Computed values

Compound	Symmetry	System	Functional	Plasma frequency of the Drude term [eV]
C2 Hf3 O1	C2/m, #12	-	r²SCAN, from the optical spectrum	4.60
Pd13Te3	Fd-3m	-	r²SCAN, from the optical spectrum	3.68
La1 Sr1 Te2	P-3m1, #164	-	r²SCAN+rVV10, from the optical spectrum	2.62
Ta5 W1	C2/m, #12	-	r²SCAN+rVV10, from the optical spectrum	7.24
Al2 Ge2 Sr3	Immm, #71	-	r²SCAN, from the optical spectrum	2.32
La1 Mn2 Si2	I4/mmm, #139	-	r²SCAN, from the optical spectrum	2.45
Li2PtIn	F-43m	wavelength: 532, thickness: 10	PBEsol, from the optical spectrum	7.10
Mn6 Sn6 Zr1	P6/mmm, #191	-	r²SCAN, from the optical spectrum	2.53
NiAs-type scandium monotelluride	-	-	r²SCAN+rVV10, from the optical spectrum	3.19
B4 Cr3 Si1	Pmmm, #47	-	r²SCAN, from the optical spectrum	2.55
F3 Li4	R-3m, #166	-	r²SCAN+rVV10, from the optical spectrum	3.35
Ta6Nb5Rh	Immm	-	r²SCAN, from the optical spectrum	6.04
Al5 Ru6 Ta1	Cmmm, #65	-	r²SCAN, from the optical spectrum	4.75
In1 Pu1	P4/mmm, #123	-	r²SCAN, from the optical spectrum	2.35
La1 Pd2 Te2	Pnma, #62	-	r²SCAN, from the optical spectrum	2.54
Ni1 Pr1	Cmcm, #63	-	r²SCAN, from the optical spectrum	4.40
Ge1 La1 Sn1	Cmcm, #63	-	r²SCAN, from the optical spectrum	4.12
Mg2 Sc1 Sn1	P4/mmm, #123	-	r²SCAN+rVV10, from the optical spectrum	4.63
BaMgBi2	I4/mmm	-	r²SCAN+rVV10, from the optical spectrum	3.47
Ca1 Cu2 Ga2	I4/mmm, #139	-	r²SCAN, from the optical spectrum	6.60
Mg1 Ni4 Y1	F-43m, #216	-	r²SCAN, from the optical spectrum	3.59
Sn1 V3	Cmcm, #63	-	r²SCAN, from the optical spectrum	2.87
Ni7 Pt1 Si8	P-1, #2	-	r²SCAN, from the optical spectrum	4.49
B1 Co5 Si2	I4/mcm, #140	-	r²SCAN, from the optical spectrum	2.76
Cu1 Sb2 Y1	P4/nmm, #129	-	r²SCAN+rVV10, from the optical spectrum	5.02
Rh3Bi2S2	C2/m	-	r²SCAN, from the optical spectrum	2.47
H4 Li5	P-3m1, #164	-	r²SCAN+rVV10, from the optical spectrum	2.71
Sc2Mo	I4/mmm	wavelength: 633, thickness: 10	PBEsol, from the optical spectrum	4.56
Ir6 O18 Sr5	Im-3, #204	-	r²SCAN, from the optical spectrum	0.84
Al1 N4 Zr6	Cmcm, #63	-	r²SCAN+rVV10, from the optical spectrum	3.04
cubic perovskite SrNbO3	Pm-3m, #221	-	r²SCAN, from the optical spectrum	4.81
Co2 Si1 Ti1	Fm-3m, #225	-	r²SCAN, from the optical spectrum	2.98